DFT results

Crystal  Symmetry  Functional  Remark  ΔEf [eV/atom]  measured
tetragonal SiGe3  P-4m2  DFT (LDA)  -  0.01  -
ScRhSn  Pnma  r²SCAN+SOC  -  -0.86  -
orthorhombic cadmium silicon arsenide (CdSiAs2)  Ama2  DFT-HSE06  doubtful: it includes the strain energy of another functional's geometry  -0.09  CdSiAs2 (I-42d): formation enthalpy = -74.5 kJ/mol
monoclinic InAl2GaAs2Bi2  Cm  SCAN+rVV10  -  -0.15  -